Formula & Space group & Case & Method & Largest spin moment on one atom [μB] \\
\hline
Sr4TiCoO8 & Cmmm & at 4 GPa & DFT-HSE06 & 1.010 \\